Au2Zn2Al, (010) film, about 14 Å thick (on the ordered crystal's own axes), with Ni for the outermost Au
functional: WC
remark: doubtful: the cells may differ in a second way, such as a distortion that only some of them made, so their differences needn't come from the stated change
density of electronic states g(E) within roughly 0.2 eV on either side of the Fermi level: 0.338 states/eV per atom

rhombohedral Ga5 N3 P2 in No. 160, Zn incorporated on the Ga sublattice (ZnGa) (site 3 of 5), 1/15 substitution
functional: r²SCAN
density of electronic states g(E) within roughly 0.4 eV on either side of the Fermi level: 0.073 states/eV per atom

HfPdSi in P31m, neutral Si vacancy (next to 3 Hf and 6 Pd), 27-atom cell, from the pure elements
functional: LDA
remark: doubtful: it includes the strain energy of another functional's geometry
formation enthalpy: 2.1 eV

tetragonal Au1 Hf1 Pt1 Zr1 in No. 99
functional: r²SCAN
incompressibility: 151 GPa

rhombohedral Pd20 Te7 in No. 148, Br incorporated on the Te sublattice (BrTe) (12-fold site), 1/14 substitution
functional: MACE-MPA-0 (machine-learned potential)
ΔE_sub: 1.6 eV

Ru2Cu7Al3 in P3m1
functional: HSE06
density of electronic states g(E) within roughly 0.4 eV on either side of the Fermi level: 0.319 states/eV per atom

FePt in C2/m, (100) surface, 8.6 Å film
functional: PBEsol
surface formation energy: 2.0 J m⁻²

trigonal In2 N1 Ti6 in No. 164
functional: r²SCAN
density of electronic states g(E) within roughly 0.2 eV on either side of the Fermi level: 1.079 states/eV per atom

RbTlLaInO4 in P2/m
functional: PBEsol
mixing energy relative to Rb₂LaInO₄ and Tl₂LaInO₄ in the P2/m structure: 0.259 meV per atom

monoclinic Al4 Au8 Y1 in No. 12, neutral H interstitial (Hᵢ), 26 atoms per supercell
functional: r²SCAN
largest atomic shift in the host crystal: 0.372 angstrom

tetragonal Al1 Cu2 Ta1 in No. 99, (110) facet, 4.0 Å thick
functional: HISS
density of electronic states g(E) within roughly 0.2 eV on either side of the Fermi level: 0.502 states/eV per atom

hexagonal C2 Ge1 In1 Ti4 in No. 187, (112̄0) facet, 7.7 Å thick
functional: HISS
theoretical band gap: 0.0 eV

Sc3SnN2 in P63/mmc, neutral Sc-on-Sn antisite, 36-atom cell, from the pure elements
functional: r²SCAN+SOC
formation enthalpy: 1.8 eV

Ba3Ca3As2P4 in P-62m
functional: PBEsol+D3
remark: doubtful: it includes the strain energy of another functional's geometry
formation energy: -1.1 eV per atom

hexagonal Al3 Nb2 Ni1 in No. 194, neutral Al-on-Ni antisite defect (AlNi), 36 atoms per supercell
functional: HSE06
remark: doubtful: the average over energy may be far from the value at the Fermi level itself, and can even change the other way
density of electronic states g(E) within roughly 0.4 eV on either side of the Fermi level: 0.288 states/eV per atom

monoclinic ordered MoAs₀.₇₅P₀.₂₅ in No. 6, neutral As interstitial (Asᵢ), supercell size: 32 atoms, reference: pure elements
functional: r²SCAN
formation enthalpy: 4.0 eV